Computed values

| compound | space group | case | method | remark | result |
|---|---|---|---|---|---|
| hydroxylated α-Al2O3(0001), with 15.3 bridging OH per nm² | - | surface Al atom (bonded to 5 O, and to F of the adsorbate; 0.9 Å below the adsorbate-free surface's top heavy atom) beside reacted PF5 (split into F4HOP (with OH from the slab, with no bond to the surface) and F (on Al)), coverage 0.73 per nm² | HSE06 ΔSCF on r2SCAN+rVV10 geometries | its lab check passed, but had no case like this; other products may be lower | core-level Al 2p3/2 binding-energy shift (relative to the substrate's own line) 0.15 eV |
| the reaction C2H2* → 2 CH* on Rh(111) precovered with 4.0 N per nm² | - | 1.01 nm² cell | optB88-vdW//rev-vdW-DF2 | not checked against measurements | reaction energy (each species adsorbed separately) -0.08 eV |
| the aqueous cleavage of the Si-O bond of Si(OSiH3)2(CH3)-OSiH3 (a cluster model of a low-k organosilicate) by HF with H3O⁺ | - | 3 further explicit waters, etchant at 1 mol/L, its parts already together, direct path with no adduct | LC-ωPBE-D3(BJ)/SMD//B3LYP-D4 | this method missed its lab check | Gibbs energy barrier at 25 °C (largest rise from the reactants or any minimum reached first) 87.0 kJ/mol; log10 of the Eyring rate per bond in s⁻¹ (25 °C, 1 mol/L of preassociated etchant) -2.4 |
| H3PO4-mediated Ga–P bond scission in the GaP model cluster GaCl2(H2O)-PH2 in water | - | extra explicit waters: 3, etchant: 1 M, path: new group binds to the metal first | LC-ωPBE-D3(BJ)/SMD//B3LYP-D4 | this method missed its lab check; the change with temperature is unreliable; the metal has fewer neighbors than in many solids, so may react far more easily than its film; the metal may hold too few waters; ωB97M-V's barriers on metals are below measured ones | log10 of the Eyring rate per bond in s⁻¹ (80 °C, 1 mol/L of etchant) 4.8; log10 of the Eyring rate per bond in s⁻¹ (160 °C, 1 mol/L of etchant) 4.3 |
| pyridine adsorbed on bare anatase TiO2(101) | - | coverage 0.86 × 10¹⁴ cm⁻², molecular state | RPBE-D3//r2SCAN+rVV10 | - | adsorption energy (negative if bound) -1.14 eV |
| interstitial H at the B20 CoSi(001)/Ti-terminated TiN(111) interface | - | one solute per 1.15 nm² of interface, lattice-matched at 6:15 surface cells with a 0° twist, mismatch strain of 1.5% and -2.4% taken up by TiN | RPBE | the same calculation in r2SCAN missed its lab check; an idealized interface, with no sites tried inside the TiN; the interface was relaxed in a higher electronic state; the conductor would break within itself first | Rice-Wang change in the work of separation per solute atom (negative if embrittling) (solute on the CoSi fracture surface) -0.08 eV |
| gas-phase dissociative ionization e⁻ + MoMe2 → MoMe + CH3⁺ + 2 e⁻ | - | - | ωB97M-V//ωB97X-D3(BJ) | not checked against measurements | thermochemical threshold energy at 0 K 12.09 eV |
| Ta(NtBu)(NEt2)3 adsorbed on Si(100)-(2×1), with one Cl on each dimer atom | - | coverage 0.42 × 10¹⁴ cm⁻², molecular state | r2SCAN+rVV10 | not checked against measurements; the gap nearly closes, so it's sensitive to the cell and method | adsorption energy (negative if bound) -0.73 eV |
| substitutional nitrogen impurity (N_O) in amorphous In-Ga-Zn-O of composition In:Ga:Zn = 3:1:1 | - | in place of an O atom that had three In neighbors at 2.03, 2.06 and 2.09 Å, Fermi level at the bottom of the conduction band, with 1/2 N2 and 1/2 O2 as references | r²SCAN | a learned potential made the glass; not checked against measurements, and a related check on crystals missed; a single hole may be bound too weakly; one site in one model | formation energy (charge 0) 4.74 eV |
| isolated Mo adatom on Cu(110) | - | - | transition-state theory on r2SCAN+rVV10 | this method missed its lab check on barriers; the adatom is metastable, as it's lower once it enters or rearranges the surface; functionals disagree on its spin; the prefactor is assumed, and may be tenfold off | rate per path of exchange with a surface atom (25 °C) 1.7e+08 s⁻¹; rate per path of exchange with a surface atom (100 °C) 1.1e+09 s⁻¹; rate per path of exchange with a surface atom (250 °C) 8.6e+09 s⁻¹; rate per path of exchange with a surface atom (400 °C) 2.7e+10 s⁻¹ |
| B-doped layered hexagonal Al0.75Sc0.25N (8.33% of cation sites, layers held flat) | - | in-plane cell vectors of the wurtzite phase's (0001) plane scaled by 0% biaxial strain, one special quasi-random Al32Sc12B4N48 cell | r2SCAN+rVV10 | - | effective coordination number of Al 3.6; mean bond length of Al 1.865 Å; effective coordination number of B 2.9; mean bond length of B 1.509 Å; effective coordination number of Sc 4.3; mean bond length of Sc 2.063 Å |
| cubic RuAl | Pm-3m | C interstitial (C_{i}), C in its ground-state site, adjacent to 2 Al and 4 Ru, diamond as the carbon reference state | r2SCAN+rVV10 on rescaled r2SCAN geometries | not checked against measurements | solution energy (without zero-point energy) 1.20 eV |
| clean GaN(10-10) surface | - | etch step (*N)2(*NCl)GaCl → the surface without it + GaCl(g) (GaCl leaving; once the site has reacted with 1 Cl2), 0.99 nm² surface cell | rev-vdW-DF2//r2SCAN+rVV10 | not checked against measurements | reaction energy (to the separated products) 5.72 eV |
| hexagonal Ru | P63/mmc | unsupported nanowire of diameter 0.8 nm with its axis along [0001], made, 16 atoms per unit cell | PBEsol on rescaled r2SCAN geometries | - | largest atomic magnetic moment 0.77 μB; lowest atomic magnetic moment (negative if opposed to the largest) -0.77 μB; net sum of the atomic magnetic moments (per 16-atom cell) 0.00 μB |
| amorphous oxide of In and Ga in the atomic ratio 3:1 | - | O atom (bonded to 3 In; to 3 In and 1 Ga without the defect; 3.85 Å from the defect) at interstitial H (charge -1; as H on metal; nearest metals In at 1.9 Å, In at 2.0 Å, In at 3.2 Å, In at 3.4 Å and In at 3.5 Å) | HSE06 on r2SCAN geometries | such values missed their lab check; a learned potential made the glass; usually not the lowest form at this charge; the sign means little, as η is near 1 | quadrupole coupling C_Q of ¹⁷O 3.78 MHz |
| polar orthorhombic (Pca21) ZrO2 with Ca on 3.12% of the cation sites and Mo on 3.12% of the cation sites | - | zero stress, one Zr30CaMoO64 special quasirandom structure (SQS) | r2SCAN+rVV10 | not checked against measurements | Hill bulk modulus 192 GPa; Hill shear modulus 103 GPa |
| gaseous methoxytrimethylsilane (SiMe3(OMe)) | - | C atom (bonded to 3 H and O), isolated molecule | r2SCAN+rVV10 | - | shortest bond length C-H 1.09 Å; longest bond length C-H 1.10 Å; bond length C-O 1.41 Å |
| 4H-SiC | P63mc | Er on Si's site, on the 2a site with 4 C neighbours at a mean 1.88 Å | HSE | not checked against measurements | zero phonon line (electron capture at charge 0) 2.43 eV; relaxation energy (electron capture at charge 0) 0.49 eV; mean phonon energy (electron capture at charge 0) 75 meV; lower bound on the Huang Rhys factor (electron capture at charge 0) 6.5; classical barrier to nonradiative capture (electron capture at charge 0) 1.94 eV; emission peak if radiative (electron capture at charge 0) 1.94 eV |
| one Au atom on free-standing monolayer 1H-MoS2 with a vacancy of one Mo and three of its S neighbours (cut from the upper face) | - | - | r2SCAN+rVV10 | not checked against measurements; leaving the opening costs more | barrier to pass through the sheet from its deepest site 0.69 eV |
| InGaZnO4 (amorphous, low density, 5.24 g/cm³) | - | O atom (of a hydroxyl; neighbours Zn at 1.96 Å (which has 3 O), Zn at 2.16 Å (5 O), In at 2.22 Å (3 O); H at 0.984 Å; 0.98 Å from the defect) at interstitial H (charge -1; as a hydroxyl; nearest metals Zn at 2.3 Å, Zn at 2.6 Å, In at 2.9 Å, In at 3.0 Å and In at 3.3 Å) | LAK on r2SCAN geometries | such values missed their lab check; a learned potential made the glass; metals trap two of the electrons, and in HSE06 such forms are almost never as stable as charge +1 | quadrupole coupling C_Q of ¹⁷O -5.10 MHz; field-gradient asymmetry η 0.30 |
| a-In2O3 | - | O atom (bonded to 4 In; 3.69 Å from the defect) at interstitial H (charge +1; as a hydroxyl; nearest metals In at 2.5 Å, In at 2.5 Å, In at 2.7 Å, In at 2.8 Å and In at 2.9 Å) | LAK on r2SCAN geometries | such values missed their lab check; a learned potential made the glass | quadrupole coupling C_Q of ¹⁷O 1.27 MHz |
| SiBr2N(CH3)2_ad → N(CH3)2_ad + SiBr2_ad on ZrSi2(021) (Si-term., c < a < b) | - | - | optB88-vdW//rev-vdW-DF2 | not checked against measurements | reaction energy (each species adsorbed separately) -0.50 eV |
| substitutional fluorine impurity (F_O) in amorphous In-Ga-Zn-O of composition In:Ga:Zn = 2:1:3 | - | O site originally coordinated by Zn (1.89 Å) and two In (2.05, 2.12 Å), E_F at the CBM, referenced to ½F2 and ½O2 | HSE | a learned potential made the glass; not checked against measurements; one site in one model | formation energy (charge +1) -1.68 eV |
| zincblende Ge0.5Si0.5 | - | Ge-site Ga (GaGe), modeled as ordered, q = -1 defects at 1E20/cm³, no phonon scattering by electrons or holes | r2SCAN + T-matrix and Boltzmann transport | this method missed its lab check on dopants that give free carriers; the real, disordered material conducts heat much less well | lattice thermal conductivity at 200 K 171 W/(m K); lattice thermal conductivity at 400 K 87.2 W/(m K); lattice thermal conductivity at 600 K 57.5 W/(m K) |